First-principles data

Within HSE06, Ba2ZrTiO6 (space group Amm2, #38) (+1.5% (001) biaxial strain) is found to have a calculated smallest direct gap of 4.628 eV.
PbSi2C3 (space group P3m1, #156) was studied in PBEsol, where its calculated smallest direct gap equals 1.179 eV.